Calculated properties

Q: What does HSE06 give for CdZn3SeTeS2 (space group Amm2)?
A: The formation energy from the elements is -0.79 eV atom⁻¹.

Q: What does r²SCAN+D3(BJ) give for CuCN (space group P6mm) (remark: doubtful: it relaxed to a cell whose proportions differ from the given one's by over 8%)?
A: The formation energy from the elements is 0.35 eV atom⁻¹.
When CuCN (phase not stated) is measured, the formation enthalpy is 96.2 kJ/mol (298 K).

Task: estimate the r2SCAN result for Nb$_{6}$RuSn (space group Pm-3, No. 200).
Answer: formation energy from the elements -0.21 eV atom⁻¹

Task: estimate the r²SCAN+SOC result for Cu$_{2}$PdZn$_{4}$ (space group I4/mmm, No. 139).
Answer: formation energy from the elements -0.17 eV atom⁻¹